DFT results

crystal; symmetry; case; method; ionization energy [eV]
CuCrZrSe4(110) surface; Imma, orthorhombic; -; r2SCAN; 5.34
barium hexafluorostannate (BaSnF6); R-3m, rhombohedral; (11-20) facet; r2SCAN+rVV10; 9.62